DFT results

| formula | space group | system | method | remark | result |
|---|---|---|---|---|---|
| Bi₂O₂Se | I4/mmm | (100) surface plane, 7.7 Å film | PBEsol | - | surface energy per unit area 0.58 J/m² |
| Hf₂Ni₃Si₄ | Cmce | (110) surface plane, 4.8 Å film | PBEsol | - | workfunction 4.51 eV |
| ZrNb₃C₄ | R3̄m | (112̄0) surface plane, 8.0 Å film | PET-OMAD-S (machine-learned potential) | - | surface energy per unit area 3.32 J/m² |
| ordered CdSe₀.₂₅S₀.₇₅ | Pm3̄m | - | MACE-MPA-0 (machine-learned potential) | - | average volume per atom 21.6 Å^3/atom |
| Hf₂Ta₃C₅ | C2/m | neutral hydrogen at an interstitial site (Hᵢ), 30-atom cell | PBE | - | density of states within about 0.4 eV of the Fermi energy 0.248 states/eV per atom |
| W₂MoGeSi₅ | Cm | neutral vacancy on the silicon sublattice (V_Si) (next to 1 Ge, 1 Mo, 4 Si and 4 W), 27-atom cell | r2SCAN | - | density of states within about 0.4 eV of the Fermi energy 0.349 states/eV per atom |
| Pd | Fm-3m | (110) surface, 11.0 Å film | r2SCAN | - | density of states within about 0.2 eV of the Fermi energy 2.027 states/eV per atom |
| ZnIn₂TeSe₃ | Cm | - | PBEsol | - | electron band mass 0.09 m_e |
| Bi₂TiMoO₈ | C2 | neutral vacancy on the bismuth sublattice (V_Bi) (site 2 of 2), 24-atom cell | PBE | doubtful | total spin magnetic moment of the cell 0.405 μB; highest spin moment of any atom 0.048 μB |
| Ni3In2Bi2 | C2/m | (001) surface, 15.7 Å film | PBE | - | density of states within about 0.2 eV of the Fermi energy 0.534 states/eV per atom |
| ordered W₀.₇₅Mo₀.₂₅S₂ | Pmm2 | neutral antisite sulfur on the tungsten sublattice (S_W) (site 2 of 3), 24-atom cell, from the pure elements | optB88-vdW | doubtful: it includes the strain energy of another functional's geometry | energy of formation 5.98 eV |
| FeCoNi | Imm2 | (100) surface plane, 4.9 Å film | PBE | - | mean nearest-neighbour (NN) spacing 2.401 Å; film thickness measured between the outermost atomic centers 3.588 Å; min. internuclear distance 2.353 Å |